Calculated properties

Calculations on AlAsO4 (P3121) with DFT-r2SCAN yield a magnetization M of 0.00 μB/atom.

Calculations on PTeO<sub>3</sub>F<sub>3</sub> (P4<sub>1</sub>) with DFT-r2SCAN yield a mean atomic volume of 18.1 Å³ per atom.

Calculations on AgGaGeSe4 (I-4) with r²SCANh yield a mean atomic volume of 26.0 Å³ per atom.

With DFT-r2SCAN, we obtain for Ta<sub>10</sub>Mo<sub>2</sub>Ni<sub>7</sub> (Cmmm) a mean atomic volume of 14.8 Å³ per atom.

Calculations on Sc<sub>3</sub>Cu<sub>4</sub>Si<sub>4</sub> (Immm) with DFT-PBEsol yield a magnetization M of 0.00 μB/atom.

With DFT-r2SCAN, we obtain for ZnRu<sub>2</sub>Se<sub>4</sub>S (Pca2<sub>1</sub>) a heat of formation of -0.58 eV/atom.

With DFT-HSE06, we obtain for Ni<sub>6</sub>Fe<sub>3</sub>Si<sub>3</sub>O<sub>16</sub> (R3m) an E<sub>g</sub> (HSE06) of 1.27 eV.

With DFT-r2SCAN, we obtain for Ni2CoSe4 (C2/m) a mean atomic volume of 16.8 Å³ per atom.

With r²SCAN+U, we obtain for BaGd2NiO5 (Immm) a ρ of 7.73 g/cm3.

With DFT-PBE, we obtain for Fe2Hf3Ta2O13 (Cm) a magnetization M of 0.00 μB/atom.

With DFT-PBE, we obtain for LiFeCrF<sub>6</sub> (P4<sub>2</sub>nm) a maximum local magnetic moment of 3.42 μ_B, a saturation magnetization of 0.11 T and a lowest energy among non-FM spin configurations, referenced to FM of -37 meV per magnetic atom.

With DFT-r2SCAN, we obtain for PuPdAs (P63/mmc) a heat of formation of -1.11 eV/atom.

Calculations on CaMn<sub>2</sub>As<sub>2</sub> (I4/mmm) with r²SCAN+rVV10 yield a ρ of 4.96 g/cm3, an energy above the convex hull of competing phases of 76 meV atom⁻¹ and an E<sub>coh</sub> of 3.89 eV/atom.

With DFT-r2SCAN, we obtain for Sr<sub>2</sub>TaO<sub>3</sub>(BO<sub>3</sub>) (P2<sub>1</sub>) a magnetization M of 0.00 μB/atom.

With DFT-r2SCAN, we obtain for ThCu<sub>2</sub>Sn<sub>2</sub> (P4/nmm) a ρ of 9.54 g/cm3, an E<sub>coh</sub> of 4.42 eV/atom and a DOS(E<sub>F</sub>) of 0.221 per eV per atom.

With PBEsol+DMFT at 600 K, we obtain for Mg5CoO6 (C2/m) (double counting: following, kelvin: 600) a magnetic-ion contribution to the states at the poorer edge of the DMFT gap (0 if there is no gap or a wide band sets it) of 84 % and a mean persistent Co moment (DMFT) of 2.9 μ_B.